First-principles data

An ordered monolayer of the carboxylic acid C7HF5O2 (R-COOH → RCOO* + H*, R = pentafluorophenyl, H* on a surface anion) on uncoated rutile-phase TiO2(110) was studied in optB88-vdW on rev-vdW-DF2 geometries (remark: not checked against measurements; sensitive to the slab's thickness; a small difference, which magnifies errors), where its reaction energy ΔEr per molecule inserted into the monolayer (from 2.09 to 2.61 molecules/nm², negative if downhill) equals -2.1 eV and its reaction energy ΔEr per molecule inserted into the monolayer (from 2.61 to 3.49 molecules/nm², negative if downhill) equals -2.2 eV.

An ordered monolayer of the sulfonic acid C12H26O3S (R-SO3H → RSO3* + H*, R = dodecyl, H* on a surface anion) on bare (10-10) surface of GaN was studied in r2SCAN+rVV10 on rev-vdW-DF2 geometries (remark: not checked against measurements; a small difference, which magnifies errors), where its reaction energy ΔEr per molecule inserted into the monolayer (from 2.43 to 3.04 molecules/nm², negative if downhill) equals -5.2 eV and its reaction energy ΔEr per molecule inserted into the monolayer (from 3.04 to 4.06 molecules/nm², negative if downhill) equals -3.8 eV.

An ordered monolayer of the phosphonic acid C6H7O3P (R-PO(OH)2 → RPO3H* + ½ H2, R = phenyl) on bare (110) surface of RuAl was studied in r2SCAN+rVV10 on rev-vdW-DF2 geometries (remark: not checked against measurements; r2SCAN+rVV10's magnetism here may be an artefact; a small difference, which magnifies errors; at one density or more, a ring has leant over, and binds through its carbons), where its reaction energy ΔEr per molecule inserted into the monolayer (from 3.19 to 3.99 molecules/nm², negative if downhill) equals -1.4 eV.

Within r2SCAN+rVV10 on rev-vdW-DF2 geometries, an ordered monolayer of the phosphonic acid C11H26NO3P (R-PO(OH)2 → RPO3H* + ½ H2, R = 11-aminoundecyl) on bare Cu(100) (remark: not checked against measurements; a small difference, which magnifies errors; at one density or more, a proton has passed between the heads, so the equation gives their average form) is found to have a reaction energy ΔEr per molecule inserted into the monolayer (from 4.51 to 5.26 molecules/nm², negative if downhill) of -2.8 eV.

An ordered monolayer of the alcohol C12H26O (R-OH → RO* + ½ H2, R = dodecyl) on bare Al(111) was studied in optB88-vdW on rev-vdW-DF2 geometries (remark: not checked against measurements; a thicker slab binds a little more weakly; a small difference, which magnifies errors), where its reaction energy ΔEr per molecule inserted into the monolayer (from 3.63 to 4.15 molecules/nm², negative if downhill) equals -3.3 eV and its reaction energy ΔEr per molecule inserted into the monolayer (from 4.15 to 4.84 molecules/nm², negative if downhill) equals -1.4 eV.

Within BEEF-vdW on rev-vdW-DF2 geometries, an ordered monolayer of the carboxylic acid C7H5F9O2 (R-COOH → RCOO* + ½ H2, R = 1H,1H,2H,2H-perfluorohexyl) on pristine (110) facet of Ta (remark: not checked against measurements; a small difference, which magnifies errors; at one density or more, a carboxylate has bent over, and binds through its carbon too) is found to have a reaction energy ΔEr per molecule inserted into the monolayer (from 2.61 to 3.26 molecules/nm², negative if downhill) of -5.1 eV and a reaction energy ΔEr per molecule inserted into the monolayer (from 3.26 to 3.72 molecules/nm², negative if downhill) of -2.1 eV.

An ordered monolayer of the thiol C11H24OS (R-SH → RS* + ½ H2, R = 11-hydroxyundecyl) on pristine (111) facet of Pt was studied in optB88-vdW on rev-vdW-DF2 geometries (remark: not checked against measurements; a small difference, which magnifies errors), where its reaction energy ΔEr per molecule inserted into the monolayer (from 3.75 to 4.28 molecules/nm², negative if downhill) equals -2.6 eV and its reaction energy ΔEr per molecule inserted into the monolayer (from 4.28 to 5.00 molecules/nm², negative if downhill) equals -1.8 eV.

An ordered monolayer of the aminosilane C16H37NSi (O-H* + R-SiMe2(NMe2) → O-SiMe2R* + HNMe2, R = dodecyl) on Si(111), with one OH on each top Si atom was studied in rev-vdW-DF2 (remark: not checked against measurements; a small difference, which magnifies errors), where its reaction energy ΔEr per molecule inserted into the monolayer (from 2.23 to 2.61 molecules/nm², negative if downhill) equals -1.7 eV.